DFT results

Q: What does DFT-r2SCAN give for Zn4Cu3Ni (P4/mmm, no. 123)?
A: The G is 41.6 GPa, the Young's modulus is 114 GPa, the Poisson's coefficient ν is 0.37, the calculated density is 8.66 g/cm3, the bulk modulus B is 141 GPa and the Ranganathan–Ostoja-Starzewski anisotropy index is 9.1.